1. rhombohedral InGa5AlAs7 (No. 160): DFT (PBEsol) elastic stiffness coefficient c44 34.06 GPa, Poisson's ratio (Voigt–Reuss–Hill average) 0.256, estimated Vickers hardness (empirical correlation) 5.881 GPa, isotropic aggregate VP 4.809 km s⁻¹, speed of sound (shear waves, polycrystal) 2.754 km s⁻¹, Debye temperature ΘD from the average sound velocity 318.3 K
2. Sr3BSbO3 (P63/mmc): PET-OMat-S (machine-learned potential) elastic stiffness coefficient c44 28.21 GPa, Poisson's ratio (Voigt–Reuss–Hill average) 0.240, isotropic aggregate VP 4.758 km s⁻¹, speed of sound (shear waves, polycrystal) 2.783 km s⁻¹, Debye temperature ΘD from the average sound velocity 329.6 K
3. Hg3Zn4S7 (I-4m2): PET-OMAD-S (machine-learned potential) elastic stiffness coefficient c44 35.29 GPa, Poisson's ratio (Voigt–Reuss–Hill average) 0.339, isotropic aggregate VP 4.121 km s⁻¹, speed of sound (shear waves, polycrystal) 2.032 km s⁻¹, Debye temperature ΘD from the average sound velocity 243.8 K
4. tetragonal LiAgIn2Te4 (No. 82): PET-OMAD-S (machine-learned potential) elastic stiffness coefficient c44 18.53 GPa, Poisson's ratio (Voigt–Reuss–Hill average) 0.314, isotropic aggregate VP 3.083 km s⁻¹, speed of sound (shear waves, polycrystal) 1.605 km s⁻¹, Debye temperature ΘD from the average sound velocity 167.2 K
5. Zr3AlCN (P-3m1): PET-OMAD-S (machine-learned potential) elastic stiffness coefficient c44 104.6 GPa, Poisson's ratio (Voigt–Reuss–Hill average) 0.221, isotropic aggregate VP 6.771 km s⁻¹, speed of sound (shear waves, polycrystal) 4.054 km s⁻¹, Debye temperature ΘD from the average sound velocity 540.0 K
6. tetragonal MgPb2S2Se (No. 139): PET-OMAD-S (machine-learned potential) elastic stiffness coefficient c44 3.50 GPa, Poisson's ratio (Voigt–Reuss–Hill average) 0.355
7. tetragonal B7N4P3 (No. 119): PET-OMAD-S (machine-learned potential) elastic stiffness coefficient c44 248.5 GPa, Poisson's ratio (Voigt–Reuss–Hill average) 0.170, estimated Vickers hardness (empirical correlation) 31.87 GPa, isotropic aggregate VP 12.67 km s⁻¹, speed of sound (shear waves, polycrystal) 7.990 km s⁻¹, Debye temperature ΘD from the average sound velocity 1306 K
8. tetragonal Al4AsS3 (No. 139): PET-OMAD-S (machine-learned potential) elastic stiffness coefficient c44 29.68 GPa, highest Γ-point phonon frequency of the simulation cell 290.5 cm-1, Poisson's ratio (Voigt–Reuss–Hill average) 0.301, isotropic aggregate VP 6.159 km s⁻¹, speed of sound (shear waves, polycrystal) 3.288 km s⁻¹, Debye temperature ΘD from the average sound velocity 426.1 K
9. tetragonal CaMoS4 (No. 88): PET-OMAD-S (machine-learned potential) elastic stiffness coefficient c44 16.39 GPa, Poisson's ratio (Voigt–Reuss–Hill average) 0.343, isotropic aggregate VP 4.391 km s⁻¹, speed of sound (shear waves, polycrystal) 2.147 km s⁻¹, Debye temperature ΘD from the average sound velocity 253.0 K
10. tetragonal In2B2P3As (No. 115): hybrid DFT (HSE06) elastic stiffness coefficient c44 41.06 GPa, Poisson's ratio (Voigt–Reuss–Hill average) 0.289, estimated Vickers hardness (empirical correlation) 7.360 GPa, isotropic aggregate VP 5.875 km s⁻¹, speed of sound (shear waves, polycrystal) 3.198 km s⁻¹, Debye temperature ΘD from the average sound velocity 403.4 K
11. rhombohedral Nb2RuAl3 (No. 166): PET-OMAD-S (machine-learned potential) elastic stiffness coefficient c44 98.57 GPa, Poisson's ratio (Voigt–Reuss–Hill average) 0.272, isotropic aggregate VP 6.442 km s⁻¹, speed of sound (shear waves, polycrystal) 3.603 km s⁻¹, Debye temperature ΘD from the average sound velocity 481.6 K
12. Ag2ZnGeTe4 (I-42m): PET-OMat-S (machine-learned potential) elastic stiffness coefficient c44 21.94 GPa, Poisson's ratio (Voigt–Reuss–Hill average) 0.327, isotropic aggregate VP 3.250 km s⁻¹, speed of sound (shear waves, polycrystal) 1.649 km s⁻¹, Debye temperature ΘD from the average sound velocity 174.0 K
13. NaAgCaSnS4 (I-4): MACE-MPA-0 (machine-learned potential) elastic stiffness coefficient c44 15.11 GPa, Poisson's ratio (Voigt–Reuss–Hill average) 0.381, isotropic aggregate VP 3.917 km s⁻¹, speed of sound (shear waves, polycrystal) 1.720 km s⁻¹, Debye temperature ΘD from the average sound velocity 190.7 K
14. rhombohedral InAl3PSb3 (No. 160): PET-MAD-S 1.6 (machine-learned potential) elastic stiffness coefficient c44 23.13 GPa, Poisson's ratio (Voigt–Reuss–Hill average) 0.285, estimated Vickers hardness (empirical correlation) 4.046 GPa, isotropic aggregate VP 4.543 km s⁻¹, speed of sound (shear waves, polycrystal) 2.492 km s⁻¹, Debye temperature ΘD from the average sound velocity 270.9 K
15. tetragonal CaNiCuSi2 (No. 119): MACE-MPA-0 (machine-learned potential) elastic stiffness coefficient c44 61.31 GPa, Poisson's ratio (Voigt–Reuss–Hill average) 0.271, isotropic aggregate VP 6.021 km s⁻¹, speed of sound (shear waves, polycrystal) 3.375 km s⁻¹, Debye temperature ΘD from the average sound velocity 444.4 K
16. rhombohedral HgCd6SeTe6 (No. 160): PET-OMat-S+D3(BJ) (machine-learned potential) elastic stiffness coefficient c44 9.24 GPa, Poisson's ratio (Voigt–Reuss–Hill average) 0.372, isotropic aggregate VP 2.999 km s⁻¹, speed of sound (shear waves, polycrystal) 1.355 km s⁻¹, Debye temperature ΘD from the average sound velocity 140.5 K